First-principles data

YHf2B6 (space group P6/mmm), (0001) surface; the study of adsorption in HSE06 (starting from r²SCAN's structures); H adsorption energy (HSE06) -1.22 eV
C8F8 (space group I41/a), (100) surface; the study of adsorption in HSE06 (starting from r²SCAN+rVV10's structures); H adsorption energy (HSE06) 0.81 eV